## interstitial O near the SiO2/Si0.5Ge0.5(001) interface, with the Si0.5Ge0.5 strained to Si, 1.9 Å into the amorphous SiO2 from interface 1, bonded to 2 Si at charge 0
r2SCAN results
remark: one site in one model; shallow levels aren't counted
thermodynamically stable charge state for all Fermi levels in the Si0.5Ge0.5 gap: 0.00 e